First-principles data

hydrogenated amorphous silicon carbonitride (SiCN:H) with 39% H (modelled as Si36N22C28H54), reaction Si-H + CH3OH → Si-OCH3 + H2 of one molecule with one Si-H bond, at one 1.5 Å bond picked as typical, with the attacked Si bonded to 1 H, 1 N and 2 C, and the leaving H to 1 Si by rev-vdW-DF2 on r2SCAN+rVV10 geometries (remark: not checked against measurements; the glass is a bond-switching model) -> insertion energy of the intact molecule from the gas phase to a site beside the bond in the empty glass -0.59 eV
amorphous InGaZnO_x (In/Ga/Zn molar ratio 4/1/1), O atom (bonded to 3 In and 1 Zn; 3.95 Å from the defect) at an O vacancy holding one H (charge -1; as H on metal; the missing O was bonded to 3 In and 1 Ga; nearest metals In at 1.6 Å, In at 1.7 Å, In at 2.5 Å, In at 3.3 Å and In at 3.4 Å) by HSE06 on r2SCAN geometries (remark: such values missed their lab check; a learned potential made the glass; it may ionize in a larger cell; metals trap two of the electrons, and in HSE06 such forms are almost never as stable as charge +1) -> ¹⁷O quadrupolar coupling constant C_Q 3.28 MHz
the reaction cyclo[CH2CH2CHCHCH]* → CpH* + H* on Ni/Si-terminated NiSi(111) by RPBE//rev-vdW-DF2 (remark: not checked against measurements) -> Δ$_r$E for separately adsorbed species 0.45 eV
P21/c monoclinic HfO$_2$ with 12.5% Al and 6.25% Ge cation-site substitution and 3.12% compensating O-site vacancies, stress-free, one quasi-random Hf26Al4Ge2O62 cell by HSE06 on r2SCAN+rVV10 geometries (remark: not checked against measurements) -> theoretical bandgap (counting any defect levels) 5.1 eV
initially bare β-Si3N4(10-10), after adsorbing 2.3 HCl per nm², 1.32 nm² cell by HSE06//r2SCAN+rVV10 (remark: a rebuilt layer, which a real surface needn't reach) -> E$_{HOMO}$ of the slab's top half (vs. vacuum level) -6.26 eV, conduction band edge of the slab's upper half on the absolute (vacuum) scale -2.38 eV
Si(111) with one H on each top Si atom, etch step (*Si)2SiF2 + H2O2(g) → (*Si)SiF2(OH) + *Si(OH) (H2O2 breaking the Si-Si back bond; once the site has reacted with 1 HF), 1.15 nm² cell by r2SCAN+rVV10 (remark: not checked against measurements) -> ΔE$_{rxn}$ (separated reactants → product) -4.81 eV
regular Si-Si bond with added 2 H near the interface of SiO2 on Si(001) (model 2), 1.9 Å into the Si from interface 1 by HISS (remark: one site in one model; not checked against measurements) -> energy released on binding 2 free H atoms at constant charge +2 4.88 eV, energy released on binding 2 free H atoms at constant charge +1 4.40 eV
bare Mo(110), reaction Mo(NtBu)2(NMe2)2 → Mo(NtBu)(NMe2)2* + NtBu* (Mo(NtBu)2(NMe2)2 = bis(tert-butylimido)bis(dimethylamido)molybdenum) at a full inhibitor layer of aniline (bound by aniline → C6H6N* + ½ H2; 2.6 per nm²), 1.54 nm² cell, gas at 10 Pa by transition-state theory on optB88-vdW//r2SCAN+rVV10 (remark: not checked against measurements; from a constrained structure, not a true saddle; its electronic state is in doubt; the final products' energy is unknown; with estimated vibrations) -> log10 of net reaction events per site per second at 150 °C, disregarding competing reactions -79.8, log10 of net reaction events per site per second at 250 °C, disregarding competing reactions -65.7, log10 of net reaction events per site per second at 350 °C, disregarding competing reactions -56.2
reaction Ti(CH3CH(CH3)O)4(g) + 6 Al(CH3)2Cl(g) → Al3Ti(s) + 3 Al(CH3)Cl2(g) + 4 CH3CHCH2(g) + 4 CO(g) + 8 H2(g) + 5 CH3(g) by rev-vdW-DF2 (remark: this method missed its lab check, putting depositions too far uphill) -> reaction energy without zero-point or thermal corrections 23.31 eV, ΔG at 200 °C with each gas at 1 bar 10.25 eV, ΔG at 300 °C with each gas at 1 bar 8.03 eV, ΔG at 400 °C with each gas at 1 bar 5.81 eV
amorphous InGaZnO_x (In/Ga/Zn molar ratio 3/1/2), O atom (neighbours In at 2.09 Å (which has 5 O), In at 2.16 Å (6 O), In at 2.19 Å (6 O); 3.59 Å from the defect) at an O vacancy (charge +2; the missing O was bonded to 2 In and 1 Ga; nearest metals Ga at 2.4 Å, In at 2.6 Å, Ga at 3.2 Å, In at 3.3 Å and Zn at 3.4 Å) by r²SCAN (remark: such values missed their lab check; a learned potential made the glass) -> ¹⁷O quadrupolar coupling constant C_Q 5.48 MHz, η$_Q$ 0.37
ferroelectric orthorhombic HfO$_2$, V$_{\mathrm{O}}$ defect, on the O site with 4 Hf neighbours at a mean 2.18 Å, net spin 0 μB at charge 0 and 1 μB at charge -1 by r²SCAN (remark: this method missed its lab check) -> acceptor ionization energy (0/−1) 4.47 eV, (0/−1) charge transition level below the CBM 0.47 eV
GaN, V$_{\mathrm{Ga}}$-V$_{\mathrm{N}}$ complex, charge +2, spin 1, about Cs symmetry, nucleus: Ga with 4 N at 1.87 to 1.97 Å, 4.67 Å from the atom with the most spin by PBEsol on HSE06 geometries -> ⁶⁹Ga quadrupole coupling constant -23.3 MHz, integrated spin magnetization in the atom's Voronoi volume 0.004 electrons
sinoite (Si$_2$N$_2$O), V$_{\mathrm{O}}$-V$_{\mathrm{O}}$ complex, charge +1, spin 1/2, about Cs symmetry, nucleus: Si with 1 O at 1.63 Å and 3 N at 1.71 to 1.76 Å, 2.94 Å from the atom with the most spin, mean of 2 alike by r2SCAN on HSE06 geometries (remark: this charge is never the stable one) -> integrated spin magnetization in the atom's Voronoi volume 0.004 electrons
amorphous Ga2O3, O atom (bonded to 3 Ga; 2.66 Å from the defect) (the lower in coupling of 2 such) at an O vacancy holding one H (charge +1; as H on metal; the missing O was bonded to 3 Ga; nearest metals Ga at 1.7 Å, Ga at 1.9 Å, Ga at 2.5 Å, Ga at 3.1 Å and Ga at 3.5 Å) by LAK on r2SCAN geometries (remark: such values missed their lab check; a learned potential made the glass) -> ¹⁷O quadrupolar coupling constant C_Q 3.37 MHz
Ru(0001) + 1.3 N/nm² (adsorbed on the bare surface), removal of one surface atom as Ru(g), 0.76 nm² cell by rev-vdW-DF2//r2SCAN+rVV10 (remark: not checked against measurements; an upper bound) -> energy cost of removal at the easiest site found, with any ligands abstracted from the surface 9.20 eV
gaseous TiCl2(OH), name: dichloro(hydroxo)titanium by binary-encounter-Bethe (BEB) theory on Hartree-Fock orbitals with an ωB97M-V threshold (remark: not checked against measurements; Hartree-Fock's electronic state may differ from DFT's) -> Maxwellian-averaged ionization rate coefficient at an electron temperature of 2 eV 3.6e-16 m³/s, Maxwellian-averaged ionization rate coefficient at an electron temperature of 3 eV 2.7e-15 m³/s, Maxwellian-averaged ionization rate coefficient at an electron temperature of 5 eV 1.7e-14 m³/s, Maxwellian-averaged ionization rate coefficient at an electron temperature of 10 eV 8.4e-14 m³/s
Si$_3$N$_4$/Si(001) interface with a nearby nitrogen vacancy, 0.2 Å into the amorphous Si3N4 from interface 2, at a site bonded to 3 Si by HSE06 (remark: one site in one model) -> total spin magnetization in charge state +2 1 μB, d(Si–Si), shortest across the vacancy in the +2 charge state 3.66 angstrom, highest Hirshfeld atomic spin density, on Si, q = +2 0.52 μB
polar orthorhombic ZrO$_2$ (space group 29) with a cation-site Ce fraction of 6.25%, (111) film at +1% biaxial strain, one quasi-random Zr30Ce2O64 cell by r²SCAN (remark: not checked against measurements) -> a-axis lattice parameter 5.327 angstrom, b lattice parameter 5.122 angstrom, c-axis length 5.143 angstrom
second intermediate in Si–Ge bond cleavage of Si(GeH$_3$)(OH)$_2$-GeH$_3$ (SiGe cluster model) by H$_3$PO$_4$ in water, 3 further explicit waters, etchant at 1 mol/L, associative path; at this point: with the bond broken and a new group on the center by B3LYP-D4/C-PCM -> interatomic distance r(Si-Ge) for the bond to the departing group 4.256 angstrom
reaction Cu(P(CH3)3)(Cp)* + O* → Cu(cyclo[CCHCHCHCH])(P(CH3)3)* + OH* on Cu(111) by RPBE//rev-vdW-DF2 (remark: this method puts whole depositions too far uphill) -> Δ$_r$E for separately adsorbed species -0.56 eV
cubic Al (space group Fm$\bar{3}$m, #225), close-packed A-step edge (square microfacet) on the (111) face, unreconstructed, one layer high, from the vicinal (223) surface with terraces 11.5 Å wide by PBEsol (remark: such dipoles came out smaller than the few measured ones) -> dipole moment per step-edge period μ$_{step}$ (positive for a work function decrease) -0.062 D
P42/nmc ZrO$_2$ containing 6.25 cation% La, 3.12 cation% Ge and compensating vacancies on 1.56% of O sites, stress-free, one quasi-random Zr29La2GeO63 cell by r2SCAN+rVV10 -> effective coordination number of O 3.2, mean bond length at O sites 2.137 angstrom
perovskite SrTiO3 with 1 La for Sr and 1 Al for Ti in 4 formula units, lowest arrangement found, (110) film at +2% biaxial strain, space group P1 by r2SCAN+rVV10 (remark: not checked against measurements; for one orientation of the dopants) -> strain energy referenced to the fully relaxed, stress-free cell 48.5 meV per formula unit, ½(σ$_{11}$ + σ$_{22}$) in the film plane (positive when tensile) 6.9 GPa
rutile GeO$_2$ (space group P4$_2$/mnm, #136), V$_{\mathrm{Ge}}$ defect, charge 0, spin 1, about Cs symmetry by HSE06 (remark: such values missed their lab check; a lower, rearranged state exists; the state is in doubt; the ground state is unsure; not corrected for spin contamination) -> D$_{SS}$ 57506 MHz, absolute value of the rhombic ZFS parameter E (spin-spin part) 379 MHz
aqueous Si–Ge oxidation reaction between H$_2$O$_2$ and the SiH(SiH$_3$)$_2$–GeH$_3$ molecular cluster model of SiGe, 3 further explicit waters, etchant at 1 mol/L, multistep oxidation by PBE0-D3(BJ)/SMD//B3LYP-D4 (remark: this method missed its lab check; in ωB97M-V/SMD it lies below a neighboring minimum, so is no barrier from that side) -> ΔG(separated reactants → TS1) for Si-O formation with 2 H transfers at 25 °C 96.1 kJ mol⁻¹
aqueous cleavage of the Si-H bond of SiH(SiH3)2-H (a cluster model of silicon) by HF with H3O⁺, 3 further explicit waters, etchant at 1 mol/L, its parts already together, direct path with no adduct by PBE0-D3(BJ)/SMD//B3LYP-D4 (remark: this method missed its lab check) -> ΔG of the reactant complex vs. separated reactants (25 °C) 29.7 kJ mol⁻¹, Gibbs energy of activation Δ‡G from separated reactants (silicon–fluorine bond formation, silicon–hydrogen bond cleavage and 3 hydrogen transfers, T = 25 °C) 99.1 kJ mol⁻¹, ΔG of the product complex vs. separated reactants (25 °C) -16.3 kJ mol⁻¹
antiparallel-stacked heterobilayer of ZrS$_2$ atop H-phase MoTe$_2$ with the stacking sequence AbA BaC, sites lettered from the bottom, anions in capitals, strained to a common lattice by HSE06 on r2SCAN+rVV10 geometries (remark: not checked against measurements) -> E$_{VBM}$(K) − E$_{vac}$ (top side) -5.372 eV, VBM weight on layer 1 from the bottom 100 %, VBM weight on layer 2 from the bottom 0.00 %, M-valley conduction band edge E$_c$ relative to the vacuum level on the upper side -5.217 eV, projected weight of the lowest-energy conduction band state on layer 1 from the bottom 2 %, projected weight of the lowest-energy conduction band state on layer 2 from the bottom 98 %
In + Hg system (two neutral atoms in free space), lowest electronic state found, head-on collision, by centre-of-mass energy by scalar-relativistic r2SCAN (remark: not checked against measurements) -> distance of closest approach at 1 eV 2.269 angstrom, distance of closest approach at 3 eV 2.078 angstrom, distance of closest approach at 10 eV 1.822 angstrom, distance of closest approach at 30 eV 1.568 angstrom, distance of closest approach at 100 eV 1.283 angstrom, distance of closest approach at 300 eV 1.022 angstrom
N + Te system (two neutral atoms in free space), lowest electronic state found, head-on collision, by centre-of-mass energy by scalar-relativistic MP2 (remark: not checked against measurements) -> distance of closest approach at 1000 eV 0.4558 angstrom, distance of closest approach at 3000 eV 0.2908 angstrom
Ga single atom + V_S(top) + V_S(bottom), same column, in free-standing 1H-MoS$_2$ monolayer, where it lands, in a periodic sheet of 79 atoms by HSE06+rVV10 on r2SCAN+rVV10 geometries -> highest occupied molecular orbital (HOMO) energy with respect to the vacuum on the atom's side of the sheet -5.66 eV, E$_{LUMO}$ − E$_{vac}$ (atom side) -4.54 eV
amorphous InGaZnO4 of low density (5.53 g/cm³), O atom (bonded to 3 Ga; 3.93 Å from the defect) at an O vacancy (charge +2; the missing O was bonded to 1 Ga and 2 Zn; nearest metals Zn at 2.2 Å, Ga at 2.3 Å, Zn at 2.5 Å, Zn at 3.1 Å and Ga at 3.7 Å) by r²SCAN (remark: such values missed their lab check; a learned potential made the glass) -> ¹⁷O quadrupolar coupling constant C_Q 4.63 MHz, η$_Q$ 0.55
adlayer of acac on Al-terminated θ-CuAl2(001), 1.46 nm² cell, acac: acetylacetonate by rev-vdW-DF2 (remark: not checked against measurements) -> mean formation energy per adsorbate at 0.7 per nm², referenced to CH$_4$(g), H$_2$O(g) and H$_2$(g) 2.55 eV